Simulation summary

According to r2SCAN+rVV10, UO(P2O7) [C2/m] has an atomic volume of 13.7 Å3/atom. According to r²SCAN, RbLiZrF6 [P-31c] has an atomic volume of 17.1 Å3/atom. At the r²SCAN level, CuSiF6 [P-1] shows an atomic volume of 10.9 Å3/atom. According to r2SCAN+rVV10, C8H14N2O5 [Cc] has an atomic volume of 8.3 Å3/atom.